Relaxed structures from a DFT study of Cd on Al's site at the P core of the 30° Shockley partial in AlP (F-43m)

They can include metastable forms and reference structures, such as a clean host or a free molecule. Learned potentials proposed many of the starting structures, and made any amorphous part.

The defect in the dipole's cell (Al287CdP288, charge -2, net moment 1 μB), relaxed in r2SCAN:
576
Lattice="20.7067 -18.9869 0.9243 19.6401 18.9869 -0.847 0 0 15.4947" pbc="T T T"
P 12.064 9.08 -0.364
Al 27.746 9.871 -0.304
P 16.603 5.923 -0.202
P 23.324 5.913 -0.172
Al 18.842 6.703 -0.17
Al 25.554 6.701 -0.225
P 18.816 9.072 -0.182
P 25.522 9.066 -0.228
Al 14.317 9.862 -0.247
Al 21.054 9.857 -0.176
P 14.343 12.239 -0.222
Al 23.285 13.012 -0.169
Al 23.392 3.546 -0.117
P 21.051 12.224 -0.14
Al 16.593 13.027 -0.147
P 16.653 15.398 -0.059
P 23.297 15.37 -0.094
Al 21.289 0.387 0.022
Al 18.905 16.205 -0.035
P 12.566 -0.446 0.06
Al 12.551 -2.82 0.246
Al 25.946 -2.759 0.215
P 28.294 -6.701 0.369
Al 10.369 -6.101 0.428
P 10.407 -3.79 0.418
P 30.559 -3.471 0.36
Al 30.54 -5.866 0.457
P 8.103 -6.767 0.575
Al 5.878 -2.811 0.667
Al 32.83 -2.723 0.794
P 5.893 -0.48 0.757
Al 3.79 0.404 0.924
P 39.781 -0.407 1.038
Al 37.573 0.395 1.096
P 32.998 -0.367 1.18
P 4.104 2.771 1.18
Al 6.392 3.551 1.281
P 6.416 5.939 1.328
Al 33.313 3.612 1.419
P 9.338 -0.643 1.518
P 33.354 5.973 1.458
Al 8.681 6.688 1.502
P 11.032 2.713 1.613
P 31.085 2.918 1.571
P 13.22 5.921 1.646
Al 28.886 6.758 1.599
P 28.873 9.113 1.616
Al 10.942 9.902 1.551
Al 13.263 3.542 1.716
P 26.675 5.924 1.706
Al 15.464 6.705 1.722
P 15.451 9.08 1.701
Al 24.41 9.863 1.718
P 29.001 -0.419 1.848
P 17.804 2.762 1.819
P 24.513 2.757 1.825
Al 20.035 3.548 1.832
Al 26.734 3.552 1.76
P 19.97 5.917 1.774
Al 22.205 6.704 1.765
P 22.176 9.072 1.756
Al 17.695 9.865 1.754
P 17.71 12.237 1.79
P 24.404 12.227 1.75
Al 19.952 13.031 1.808
Al 11.385 0.363 1.914
Al 24.648 0.388 1.934
P 20 15.401 1.892
Al 22.243 16.209 1.872
P 15.744 -0.399 2
P 22.426 -0.406 1.966
Al 17.954 0.395 1.968
P 18.086 -16.216 2.133
Al 20.323 -15.418 2.1
P 20.329 -3.559 2.099
Al 15.852 -2.768 2.116
Al 22.562 -2.772 2.104
P 20.391 -13.043 2.172
Al 22.636 -12.257 2.185
Al 15.94 -12.238 2.226
P 15.944 -9.87 2.248
P 22.656 -9.88 2.205
Al 18.175 -9.085 2.204
Al 24.901 -9.093 2.249
P 18.153 -6.715 2.184
P 24.891 -6.718 2.216
Al 20.386 -5.929 2.169
P 13.642 -3.578 2.202
P 27.094 -3.557 2.19
Al 29.335 -2.732 2.228
Al 31.06 0.644 2.172
Al 13.678 -5.945 2.253
Al 27.137 -5.927 2.283
Al 9.243 -2.899 2.26
P 29.409 -9.903 2.379
Al 11.476 -9.121 2.37
P 11.466 -6.77 2.39
P 31.668 -6.693 2.424
Al 6.99 -5.95 2.523
Al 33.928 -5.936 2.629
P 6.999 -3.594 2.578
P 33.98 -3.564 2.715
Cd 7.273 0.403 2.717
Al 36.25 -2.782 2.81
P 2.731 -0.403 2.877
Al 0.532 0.4 2.928
P 36.454 -0.414 3.011
Al 34.238 0.363 3.106
P 7.573 2.874 3.217
P 34.389 2.754 3.321
Al 32.241 6.746 3.413
Al 9.835 3.508 3.489
Al 30.033 3.679 3.543
P 9.844 5.904 3.463
P 29.995 6.028 3.53
P 12.076 9.101 3.51
Al 12.077 6.715 3.562
Al 25.557 6.714 3.646
P 25.529 9.081 3.645
Al 14.324 9.879 3.627
Al 27.755 9.89 3.564
P 14.416 2.76 3.69
P 27.855 2.758 3.687
Al 16.657 3.545 3.739
P 16.6 5.918 3.674
P 23.328 5.919 3.701
Al 18.84 6.703 3.705
P 18.82 9.074 3.692
Al 21.059 9.864 3.698
P 21.067 12.234 3.733
P 14.342 12.255 3.654
Al 16.593 13.034 3.729
Al 23.304 13.031 3.703
Al 27.964 0.371 3.82
P 21.165 2.757 3.778
Al 23.389 3.549 3.754
P 16.644 15.405 3.823
P 23.348 15.396 3.78
Al 18.896 16.207 3.842
P 19.087 -0.402 3.907
P 25.741 -0.406 3.901
Al 14.561 0.394 3.9
Al 21.301 0.389 3.89
P 21.431 -16.21 4.028
Al 23.692 -15.425 4.043
Al 19.199 -2.77 4.026
P 12.336 -0.411 3.966
Al 16.972 -15.425 4.082
P 17.041 -13.046 4.149
P 23.755 -13.043 4.121
Al 19.275 -12.254 4.115
P 19.291 -9.878 4.139
Al 21.53 -9.092 4.138
P 21.513 -6.718 4.114
Al 17.03 -5.929 4.121
Al 23.754 -5.933 4.14
P 16.977 -3.561 4.056
P 23.699 -3.563 4.062
Al 12.491 -2.777 4.119
Al 25.939 -2.766 4.096
Al 26.009 -12.258 4.189
P 26.035 -9.874 4.198
Al 14.827 -9.088 4.195
P 14.806 -6.723 4.181
P 28.298 -6.696 4.243
P 30.571 -3.46 4.23
P 12.604 -9.887 4.284
Al 28.287 -9.088 4.296
Al 10.319 -5.93 4.306
Al 30.544 -5.86 4.329
P 10.276 -3.552 4.289
P 8.1 -6.738 4.442
Al 5.946 -2.769 4.584
Al 32.864 -2.75 4.657
P 6.076 -0.435 4.796
Al 3.908 0.392 4.814
Al 31.122 0.644 4.764
P 39.742 -0.404 4.921
Al 37.531 0.396 4.983
P 4.117 2.775 5.045
P 33.186 -0.429 5.075
Al 6.396 3.57 5.124
P 6.422 5.951 5.219
Al 33.337 3.618 5.283
P 33.362 5.978 5.331
Al 8.689 6.691 5.371
Al 10.943 9.904 5.425
P 11.008 2.718 5.49
P 31.128 2.899 5.457
P 13.215 5.914 5.523
Al 28.882 6.771 5.48
P 28.87 9.125 5.489
Al 13.249 3.532 5.6
Al 26.725 3.557 5.61
P 19.971 5.916 5.648
P 26.672 5.929 5.575
Al 15.46 6.702 5.598
Al 22.205 6.703 5.638
P 15.451 9.078 5.573
P 22.174 9.071 5.631
Al 17.696 9.864 5.627
Al 24.408 9.859 5.593
P 24.4 12.222 5.628
P 17.803 2.761 5.692
P 24.505 2.758 5.695
Al 20.035 3.546 5.706
P 17.714 12.236 5.661
Al 19.956 13.032 5.678
Al 22.25 16.216 5.733
P 15.733 -0.4 5.832
P 22.404 -0.408 5.846
P 29.18 -0.356 5.753
Al 17.945 0.393 5.819
Al 24.618 0.389 5.817
P 20.008 15.403 5.759
Al 11.213 0.374 5.92
P 18.075 -16.215 6.006
Al 20.316 -15.418 5.971
P 20.39 -13.042 6.044
Al 20.384 -5.93 6.045
P 13.625 -3.571 6.049
P 20.325 -3.561 5.977
Al 15.838 -2.768 5.978
Al 22.557 -2.774 5.98
Al 22.635 -12.253 6.056
Al 15.946 -12.234 6.099
P 15.946 -9.866 6.125
P 22.658 -9.875 6.078
Al 18.176 -9.083 6.08
Al 24.904 -9.087 6.124
P 18.151 -6.714 6.061
P 24.9 -6.71 6.09
Al 13.672 -5.937 6.116
P 27.119 -3.536 6.061
Al 29.365 -2.697 6.101
Al 11.469 -9.103 6.218
P 11.455 -6.747 6.211
Al 27.148 -5.913 6.157
P 29.412 -9.901 6.256
P 31.667 -6.691 6.299
Al 9.21 -2.848 6.327
Al 6.991 -5.977 6.409
Al 33.926 -5.933 6.513
P 6.995 -3.632 6.488
P 33.97 -3.561 6.612
Al 36.239 -2.774 6.694
P 9.242 -0.559 6.714
P 2.728 -0.395 6.719
Al 7.136 0.382 6.74
Al 0.531 0.405 6.782
P 36.42 -0.404 6.921
Al 34.203 0.413 7.039
P 7.503 2.743 7.075
P 34.394 2.784 7.205
P 9.813 5.863 7.339
Al 32.236 6.754 7.281
Al 9.799 3.456 7.365
Al 30.009 3.635 7.392
P 30 5.995 7.392
Al 12.056 6.69 7.435
P 12.066 9.083 7.384
Al 27.748 9.877 7.443
P 16.603 5.923 7.547
Al 25.554 6.703 7.522
P 25.524 9.07 7.52
Al 14.318 9.864 7.5
P 14.345 12.241 7.526
Al 27.984 0.416 7.637
P 14.428 2.758 7.563
P 27.824 2.78 7.55
Al 23.39 3.546 7.63
Al 16.66 3.552 7.611
P 23.324 5.914 7.576
Al 18.842 6.705 7.579
P 18.82 9.076 7.567
Al 21.059 9.866 7.571
P 21.063 12.236 7.608
Al 16.596 13.029 7.6
Al 23.299 13.032 7.577
P 25.766 -0.398 7.746
P 21.163 2.755 7.654
P 16.656 15.4 7.689
P 23.33 15.4 7.654
Al 18.909 16.206 7.712
P 12.467 -0.422 7.821
P 19.056 -0.401 7.782
Al 14.642 0.391 7.772
Al 21.28 0.386 7.769
P 21.431 -16.206 7.897
Al 23.691 -15.419 7.902
P 16.96 -3.556 7.927
P 23.707 -3.559 7.932
Al 19.186 -2.769 7.899
Al 16.981 -15.418 7.962
P 17.044 -13.042 8.023
P 23.753 -13.04 7.992
Al 19.279 -12.252 7.989
P 19.295 -9.878 8.012
Al 21.533 -9.091 8.012
P 21.518 -6.718 7.987
Al 17.019 -5.926 7.994
Al 23.758 -5.93 8.012
Al 12.515 -2.79 7.997
Al 25.947 -2.759 7.962
Al 26.006 -12.252 8.067
P 26.032 -9.871 8.077
Al 14.817 -9.083 8.066
P 14.792 -6.715 8.053
P 28.295 -6.7 8.118
P 30.559 -3.471 8.108
P 12.587 -9.868 8.15
Al 28.286 -9.09 8.17
Al 10.356 -6.029 8.188
Al 30.541 -5.866 8.206
P 10.357 -3.707 8.188
P 8.108 -6.762 8.322
Al 5.92 -2.768 8.442
Al 32.829 -2.722 8.541
P 5.981 -0.398 8.642
Al 3.811 0.41 8.688
P 39.782 -0.406 8.793
Al 37.573 0.395 8.847
P 32.996 -0.367 8.926
P 4.086 2.78 8.923
Al 6.37 3.538 8.998
P 6.418 5.923 9.087
Al 33.313 3.611 9.163
P 33.354 5.973 9.199
Al 8.682 6.678 9.247
P 31.085 2.919 9.317
Al 28.888 6.757 9.344
Al 10.94 9.895 9.299
P 11.02 2.71 9.357
P 13.213 5.913 9.394
P 15.449 9.076 9.449
P 28.875 9.111 9.36
Al 13.253 3.534 9.465
Al 26.734 3.552 9.506
P 19.968 5.915 9.522
P 26.676 5.924 9.452
Al 15.458 6.701 9.471
Al 22.202 6.702 9.512
P 22.173 9.07 9.504
Al 17.694 9.864 9.501
Al 24.407 9.859 9.465
P 17.711 12.237 9.537
P 24.399 12.223 9.499
P 29.001 -0.42 9.595
P 17.799 2.76 9.568
P 24.513 2.757 9.571
Al 20.031 3.545 9.58
Al 19.954 13.032 9.554
P 20.005 15.403 9.639
Al 22.249 16.21 9.616
P 9.194 -0.579 9.688
P 15.721 -0.399 9.749
P 22.426 -0.406 9.707
Al 11.29 0.359 9.718
Al 17.936 0.392 9.713
Al 24.648 0.388 9.679
Al 20.324 -15.418 9.847
P 20.328 -3.56 9.842
Al 22.561 -2.772 9.849
P 18.086 -16.215 9.881
P 20.39 -13.043 9.92
Al 22.634 -12.257 9.932
Al 18.175 -9.085 9.949
P 18.153 -6.716 9.927
Al 20.386 -5.93 9.914
P 13.626 -3.568 9.945
P 27.094 -3.557 9.938
Al 15.839 -2.768 9.863
Al 31.058 0.644 9.918
Al 15.94 -12.238 9.97
P 15.944 -9.87 9.99
P 22.655 -9.88 9.954
Al 24.899 -9.091 10.001
P 24.89 -6.717 9.966
Al 13.672 -5.935 10
Al 27.137 -5.927 10.032
Al 29.334 -2.733 9.975
P 29.408 -9.912 10.13
Al 11.472 -9.109 10.112
P 11.459 -6.753 10.134
Al 9.214 -2.858 10.096
P 31.666 -6.698 10.172
Al 6.987 -5.977 10.271
P 6.995 -3.627 10.337
Al 33.926 -5.939 10.376
P 33.978 -3.566 10.462
Al 7.247 0.38 10.519
Al 36.248 -2.783 10.556
P 2.741 -0.401 10.632
Al 0.534 0.401 10.681
P 36.447 -0.415 10.757
Al 34.232 0.363 10.853
P 7.522 2.732 10.94
P 34.387 2.754 11.067
Al 9.811 3.447 11.232
P 9.815 5.853 11.214
Al 32.242 6.741 11.154
Al 30.032 3.678 11.29
P 29.995 6.026 11.277
Al 12.057 6.684 11.309
P 12.064 9.077 11.258
Al 27.757 9.875 11.311
P 14.41 2.75 11.438
P 27.854 2.757 11.434
P 16.595 5.913 11.421
P 23.328 5.916 11.447
Al 25.557 6.71 11.392
P 18.818 9.072 11.439
P 25.528 9.076 11.391
Al 14.314 9.865 11.374
Al 21.057 9.864 11.445
P 14.336 12.244 11.4
P 21.166 2.756 11.524
Al 16.652 3.54 11.487
Al 23.39 3.547 11.5
Al 18.837 6.7 11.453
P 21.066 12.235 11.481
Al 16.587 13.028 11.475
Al 23.304 13.031 11.452
P 23.349 15.403 11.531
P 19.092 -0.404 11.642
P 25.74 -0.406 11.646
Al 21.305 0.389 11.632
Al 27.963 0.371 11.566
P 16.639 15.4 11.568
Al 18.89 16.204 11.586
Al 14.555 0.384 11.666
P 21.428 -16.21 11.778
Al 16.971 -15.425 11.83
Al 23.685 -15.422 11.792
P 16.98 -3.565 11.795
P 23.698 -3.561 11.808
Al 19.201 -2.772 11.769
Al 25.938 -2.765 11.843
P 12.325 -0.416 11.754
P 17.039 -13.046 11.895
P 23.751 -13.044 11.872
Al 19.273 -12.253 11.862
Al 26.006 -12.264 11.939
P 19.289 -9.878 11.885
P 26.033 -9.88 11.947
Al 14.828 -9.091 11.937
Al 21.528 -9.092 11.885
P 14.808 -6.727 11.92
P 21.512 -6.718 11.861
Al 17.032 -5.932 11.864
Al 23.752 -5.93 11.887
Al 12.494 -2.78 11.88
P 12.606 -9.893 12.019
Al 28.286 -9.093 12.044
P 28.297 -6.701 11.991
P 30.57 -3.462 11.977
Al 10.324 -5.948 12.071
Al 30.543 -5.864 12.077
P 10.284 -3.573 12.081
P 8.104 -6.757 12.188
Al 5.954 -2.792 12.311
Al 32.863 -2.752 12.404
P 6.152 -0.419 12.457
Al 31.12 0.644 12.51
Al 3.922 0.389 12.561
P 39.728 -0.406 12.661
Al 37.52 0.397 12.727
P 33.183 -0.43 12.822
P 4.109 2.766 12.797
Al 6.383 3.534 12.876
Al 33.336 3.617 13.029
P 6.423 5.919 12.956
P 33.361 5.977 13.076
Al 8.683 6.677 13.12
P 31.127 2.899 13.205
Al 28.881 6.764 13.228
P 28.87 9.116 13.239
Al 10.939 9.896 13.172
P 10.984 2.675 13.251
Al 13.238 3.51 13.346
P 13.201 5.895 13.271
P 26.671 5.926 13.323
Al 15.45 6.691 13.344
P 15.444 9.068 13.32
Al 24.406 9.852 13.338
P 17.808 2.76 13.437
P 24.505 2.757 13.441
Al 26.725 3.555 13.357
P 19.971 5.915 13.394
Al 22.204 6.7 13.384
P 22.172 9.067 13.377
Al 17.69 9.858 13.373
P 17.707 12.23 13.407
P 24.395 12.213 13.376
Al 19.949 13.027 13.424
P 29.178 -0.356 13.5
Al 20.038 3.546 13.452
P 19.997 15.398 13.503
Al 22.236 16.211 13.482
P 15.771 -0.408 13.567
P 22.405 -0.408 13.591
Al 17.973 0.393 13.56
Al 24.619 0.388 13.564
Al 20.314 -15.417 13.722
P 20.326 -3.561 13.722
Al 15.856 -2.776 13.723
Al 22.557 -2.773 13.727
Al 11.243 0.344 13.748
P 18.073 -16.215 13.754
P 20.386 -13.041 13.792
Al 22.631 -12.253 13.806
Al 15.945 -12.235 13.846
P 22.655 -9.876 13.825
Al 18.176 -9.084 13.827
P 18.152 -6.715 13.807
P 24.898 -6.709 13.836
Al 20.384 -5.93 13.791
P 13.647 -3.589 13.791
P 27.117 -3.536 13.808
Al 29.363 -2.697 13.848
P 15.945 -9.868 13.87
Al 24.901 -9.086 13.87
Al 13.684 -5.954 13.86
Al 27.146 -5.913 13.903
P 29.408 -9.913 14.002
Al 11.478 -9.134 13.961
P 11.474 -6.787 13.951
P 31.664 -6.697 14.046
Al 6.989 -6.002 14.146
Al 9.212 -2.924 14.115
P 6.986 -3.657 14.224
Al 33.923 -5.938 14.259
P 33.968 -3.564 14.359
Al 36.236 -2.776 14.44
P 2.712 -0.399 14.444
Al 0.519 0.405 14.512
Al 7.115 0.377 14.493
P 36.416 -0.406 14.667
P 9.236 -0.619 14.764
Al 34.2 0.413 14.787
P 7.503 2.73 14.829
P 34.392 2.785 14.953
Al 32.237 6.745 15.031
Al 9.799 3.457 15.125
Al 30.008 3.632 15.141
P 9.81 5.86 15.09
P 30 5.993 15.142
Al 12.055 6.687 15.184
P 14.436 2.759 15.307
P 27.823 2.779 15.299
Al 27.983 0.415 15.385
P 21.165 2.755 15.401
Al 16.667 3.554 15.356
P 19.069 -0.401 15.53
P 25.765 -0.398 15.495
Al 14.713 0.401 15.502
P 21.431 -16.208 15.645
Al 19.194 -2.769 15.647
Al 16.979 -15.418 15.71
Al 23.694 -15.425 15.667
P 23.752 -13.045 15.738
Al 19.277 -12.252 15.739
P 21.516 -6.717 15.735
Al 17.025 -5.929 15.742
P 16.97 -3.56 15.675
P 23.706 -3.558 15.68
P 17.042 -13.041 15.772
Al 26.004 -12.257 15.806
P 19.293 -9.877 15.76
P 26.031 -9.875 15.815
Al 14.82 -9.09 15.815
Al 21.532 -9.09 15.76
P 14.798 -6.723 15.802
Al 23.757 -5.929 15.759
P 12.591 -9.879 15.901
Al 28.284 -9.091 15.915
